BaAg6Sb2 [P4/mmm]; DFT (r2SCAN); ε2^inter(0.5 eV) 22; ε2^inter(0.75 eV) 33; ε2^inter(1 eV) 25; ε2^inter(1.25 eV) 18; ε2^inter(1.5 eV) 17; ε2^inter(2 eV) 8.8
MgAg2Ga [P4/mmm]; DFT (r2SCAN); ε2^inter(0.5 eV) 72; ε2^inter(0.75 eV) 59; ε2^inter(1 eV) 36; ε2^inter(1.25 eV) 21; ε2^inter(1.5 eV) 17; ε2^inter(2 eV) 16
Sc2Au4ZnSn [R-3m]; DFT (r2SCAN); ε2^inter(3 eV) 11; ε2^inter(5 eV) 7.4
ErNiAl2 [Cmcm]; DFT (r2SCAN); ε2^inter(3 eV) 11; ε2^inter(5 eV) 9.2
Pt12Ga3Si [P4/mmm]; DFT (r2SCAN); ε2^inter(0.5 eV) 9.1; ε2^inter(0.75 eV) 15; ε2^inter(1 eV) 23; ε2^inter(1.25 eV) 29; ε2^inter(1.5 eV) 29; ε2^inter(2 eV) 47
YRhCuSi2 [I-4m2]; DFT (r2SCAN); ε2^inter(0.5 eV) 55; ε2^inter(0.75 eV) 44; ε2^inter(1 eV) 34; ε2^inter(1.25 eV) 23; ε2^inter(1.5 eV) 14; ε2^inter(2 eV) 9.7
PdPt2Cu [Imma]; DFT (r2SCAN); ε2^inter(3 eV) 9.2; ε2^inter(5 eV) 4.7
LaY2Au3 [P4/mmm]; DFT (r2SCAN); ε2^inter(0.5 eV) 66; ε2^inter(0.75 eV) 47; ε2^inter(1 eV) 34; ε2^inter(1.25 eV) 17; ε2^inter(1.5 eV) 11; ε2^inter(2 eV) 10
CaY3Te4 [Cmmm]; r2SCAN+rVV10; ε2^inter(0.5 eV) 37; ε2^inter(0.75 eV) 6.9; ε2^inter(1 eV) 2.9; ε2^inter(1.25 eV) 2.1; ε2^inter(1.5 eV) 1.9; ε2^inter(2 eV) 1.9
Mg2ZnInGa [P2_1/m]; DFT (r2SCAN); ε2^inter(0.5 eV) 76; ε2^inter(0.75 eV) 64; ε2^inter(1 eV) 68; ε2^inter(1.25 eV) 56; ε2^inter(1.5 eV) 45; ε2^inter(2 eV) 29
TbNiBC [P4/nmm]; DFT (r2SCAN); ε2^inter(3 eV) 10; ε2^inter(5 eV) 5.3
TiPd2Zn [Fm-3m]; DFT (r2SCAN); ε2^inter(0.5 eV) 77; ε2^inter(0.75 eV) 58; ε2^inter(1 eV) 18; ε2^inter(1.25 eV) 20; ε2^inter(1.5 eV) 17; ε2^inter(2 eV) 18